formula & system & method & remark & result \\
\hline
Ta-doped anatase TiO₂ (I41/amd) with 1.56% of the Ti sites substituted (4.6×10²⁰ cm⁻³) & periodically doped with neutral impurities, r2SCAN cell parameters from before doping, excluding SOC & TASK on r²SCAN geometries & the same calculation in HSE06 missed its lab check & optical effective mass (undoped host with as many electrons in rigid bands) 0.811 m_e; unscreened plasma energy (undoped host with as many electrons in rigid bands) 0.881 eV \\
Si₀.₅Ge₀.₅(100) 2×1 with a single F bonded to each dimer atom & etch step F2(g) → F (on a further Ge) + F (on its neighbour Ge and a further Ge), with the surface's Ge-Ge parted (the first reaction of F2 near the Si-Ge back bond of (*Ge)2SiF2; once the site has reacted with 1 F2), near the site: one Ge atom starts bonded to Si at 2.37, Ge at 2.43, Ge at 2.44, Ge at 2.44 Å, 1.22 nm² cell & HSE06-D3(BJ)//r²SCAN+rVV10 & not checked against measurements; one random arrangement of the alloy & adsorption energy before reaction (negative if bound) -0.04 eV; reaction energy (from the separated reactants to the product) -4.28 eV \\
reaction Ir(MeCp)(cod)* + O* → Ir(cyclo[C(CH2)CHCHCHCH])(cod)* + OH* on Ir(100) & cod: 1,5-cyclooctadiene & RPBE//rev-vdW-DF2 & this method puts whole depositions too far uphill; an adsorbate's ring lies on the surface, and has nearly left its metal & reaction energy (each species adsorbed separately) -2.01 eV \\
clean wz-ZnO(101̄0) surface & ordered monolayer of the thiol C2H6S (R-SH → RS* + H*, R = ethyl, H* on a surface anion), surface density 4.47 molecules per nm², 3 in each cell & BEEF-vdW on rev-vdW-DF2 geometries & not checked against measurements & reaction energy per molecule (from the uncoated surface and the gas, negative if favourable) -1.62 eV \\
zircon-type HfSiO₄ & point defect Y_Hf, charge 0, spin 1/2, about C1 symmetry, nucleus: Si with 4 O at 1.60 to 1.66 Å, 1.66 Å from the atom with the most spin & DD-PBE0 on HSE06 geometries & the defect's images may have set the spin's place; the isotropic part lacks core polarization & isotropic ²⁹Si hyperfine coupling a 24.0 MHz; axial ²⁹Si hyperfine coupling b (A∥ = a + 2b) -0.86 MHz \\
amorphous In-Zn oxide (In:Zn = 1:1) & O atom (of a hydroxyl; neighbours Zn at 1.90 Å (which has 4 O), Zn at 2.03 Å (4 O), In at 2.35 Å (5 O); H at 1.002 Å; 1.0 Å from the defect) at interstitial H (charge +1; as a hydroxyl; nearest metals Zn at 2.5 Å, Zn at 2.5 Å, In at 2.7 Å, In at 3.0 Å and In at 3.0 Å) & HSE06 ΔSCF on r²SCAN geometries & a learned potential made the glass; without the cell's charged background, about 0.2 eV higher per unit of positive charge & core-level O 1s binding-energy shift (relative to its element's mean in the defect-free film) 1.84 eV \\
bare monoclinic HfO2(001) & ordered monolayer of the thiol C11H25NS (R-SH → RS* + H*, R = 11-aminoundecyl, H* on a surface anion), 2.53 molecules per nm², 2 per cell & optB88-vdW on rev-vdW-DF2 geometries & this kind of calculation missed its lab check; such changes were mostly too negative; the surface may rebuild to a lower form & change in work function on coating (the step in the vacuum level, with no band bending) -0.72 eV \\
gaseous TeMe(NHMe) & name: methyl(methylamido)tellurium & G0W0@ωB97X-D3(BJ)//ωB97X-D3(BJ) & - & binding energy of occupied level 1 (counted from the highest, with levels of like energy grouped) 7.9 eV \\